DFT results

Within DFT (r2SCAN), Y4Mn3Co3Al2 [P-6m2, hexagonal] is found to have a shear modulus of 35 GPa and a Young's modulus of 91 GPa. Within r2SCAN+rVV10, SeO2 [Cccm, orthorhombic] is found to have a shear modulus of 8 GPa and a Young's modulus of 21 GPa. Within DFT (r2SCAN), Li2BeCl4 [I-42d, tetragonal] is found to have a shear modulus of 8 GPa and a Young's modulus of 20 GPa. Within DFT (r2SCAN), Zn2SiO4 [P4122, tetragonal] is found to have a shear modulus of 91 GPa and a Young's modulus of 237 GPa. Within r2SCAN+U, MnPtO3 [R3c] is found to have a shear modulus of 69 GPa and a Young's modulus of 186 GPa. ZrTi2Co [Cmcm] was studied in DFT (PBEsol), where its shear modulus equals 39 GPa and its Young's modulus equals 106 GPa. YFeOs [P4122, tetragonal] was studied in DFT (r2SCAN), where its shear modulus equals 62 GPa and its Young's modulus equals 164 GPa. Mn2Pd3S6 [R-3m, rhombohedral] was studied in DFT (r2SCAN), where its shear modulus equals 20 GPa and its Young's modulus equals 51 GPa. Cu2ZnMn(AsO4)2 [C2/m, monoclinic] was studied in DFT (r2SCAN), where its shear modulus equals 43 GPa and its Young's modulus equals 116 GPa. Within r2SCAN+rVV10, AuInTe2 [P42/mbc] is found to have a shear modulus of 16 GPa and a Young's modulus of 40 GPa. V2SiO4 [Pmma, orthorhombic] was studied in r2SCAN+U, where its shear modulus equals 99 GPa and its Young's modulus equals 254 GPa. Within DFT (r2SCAN), Mo2CoNi3Si3 [Pnma, orthorhombic] is found to have a shear modulus of 94 GPa and a Young's modulus of 247 GPa.